Calculated properties

antipolar orthorhombic (Pbca) HfO2 with Er on 12.5% of the cation sites and compensating vacancies on 3.12% of the O sites, stress-free, one quasi-random Hf28Er4O62 cell | LDA (remark: not checked against measurements) | shortest edge length of the pseudo-cubic unit cell 4.994 Å | intermediate pseudocubic lattice constant 5.058 Å | longest pseudocubic lattice constant 5.192 Å
m-ZrO2 (P21/c), relaxed lattice, no epitaxial constraint | r²SCAN+rVV10 | shortest edge length of the pseudo-cubic unit cell 5.129 Å | intermediate pseudocubic lattice constant 5.230 Å | longest pseudocubic lattice constant 5.293 Å
(La, Nb) co-doped monoclinic ZrO2 (P21/c) with 12.5% La and 12.5% Nb on the cation sites, cell and ions relaxed to zero stress, single Zr24La4Nb4O64 SQS cell | PBEsol (remark: not checked against measurements) | shortest edge length of the pseudo-cubic unit cell 5.176 Å | intermediate pseudocubic lattice constant 5.276 Å | longest pseudocubic lattice constant 5.326 Å
polar orthorhombic (Pca21) HfO2 with Ca on 3.12% of the cation sites and compensating vacancies on 1.56% of the O sites, clamped to the polar phase's (001) plane at -3% biaxial strain, in its own lowest orientation, one quasi-random Hf31CaO63 cell | r²SCAN+rVV10 (remark: not checked against measurements) | shortest edge length of the pseudo-cubic unit cell 4.871 Å | intermediate pseudocubic lattice constant 5.078 Å | longest pseudocubic lattice constant 5.294 Å
Al,P co-doped antipolar orthorhombic Pbca Hf0.5Zr0.5O2 with 9.38% Al and 9.38% P on the cation sites, cell and ions relaxed to zero stress, single Hf13Zr13Al3P3O64 SQS cell | r²SCAN+rVV10 (remark: not checked against measurements) | shortest edge length of the pseudo-cubic unit cell 4.953 Å | intermediate pseudocubic lattice constant 5.117 Å | longest pseudocubic lattice constant 5.201 Å
lanthanum- and scandium-doped HfO2 in the nonpolar Pbcn o-phase (6.25% and 6.25% of cation sites, respectively) with a compensating oxygen deficiency of 3.12% of the O sites, cell and ions relaxed to zero stress, single Hf28La2Sc2O62 SQS cell | PBEsol (remark: not checked against measurements) | shortest edge length of the pseudo-cubic unit cell 4.951 Å | intermediate pseudocubic lattice constant 5.214 Å | longest pseudocubic lattice constant 5.662 Å
aluminum-doped HfO2, antipolar orthorhombic phase (Pbca), 6.25% of cation sites doped, 1.56% of oxygen sites vacant as compensation, Hf30Al2O63 SQS supercell, one configuration, matched to the polar phase's (111) plane at +1% biaxial strain, own lowest-energy orientation | LDA (remark: not checked against measurements) | shortest edge length of the pseudo-cubic unit cell 4.967 Å | intermediate pseudocubic lattice constant 4.992 Å | longest pseudocubic lattice constant 5.169 Å
P42/nmc-phase ZrO2 whose cation sites are 3.12% Ba and whose O sites are 1.56% vacant, the vacancies compensating the dopant, Zr31BaO63 SQS supercell, one configuration, matched to the polar phase's (111) plane at -3% biaxial strain, own lowest-energy orientation | r2SCAN (remark: not checked against measurements; the tetragonal cell is distorted, and is tetragonal only on average) | shortest edge length of the pseudo-cubic unit cell 5.148 Å | intermediate pseudocubic lattice constant 5.153 Å | longest pseudocubic lattice constant 5.313 Å